Simulation summary

non-crystalline In–Ga–Zn oxide with [In]:[Ga]:[Zn] = 2:1:3, O atom (bonded to 2 In and 2 Zn; 2.97 Å from the defect) at an O vacancy holding one H (charge +1; as H on metal; the missing O was bonded to 4 In; nearest metals In at 2.1 Å, In at 2.2 Å, In at 2.4 Å, In at 2.7 Å and Zn at 3.0 Å) / HSE06 on r²SCAN geometries (remark: such values missed their lab check; a learned potential made the glass) / quadrupole coupling C_Q of ¹⁷O: -3.82 MHz
monoclinic zirconium oxide (space group P21/c), point defect C(O), 4-coordinate O site, mean O–Zr bond length 2.21 Å, spin-only moments 1 μB (charge -1) and 0 μB (charge -2) / r²SCAN + one-dimensional multiphonon theory with HSE06 coupling (remark: one charge is never the lowest (negative U); such values missed their lab check badly, and real capture can be far faster) / direct multiphonon capture cross-section at 300 K (electron capture at charge -1): 1.6e-20 cm²